Simulation summary

LDA run on tetragonal Sn3ZnO4 (I4mm) finished: formation energy from the elements = -1.33 eV atom⁻¹
PBE run on rhombohedral KYS2 (R-3m), (11-20) face, 4.1 Å thick finished: electron affinity (EA) = 2.30 eV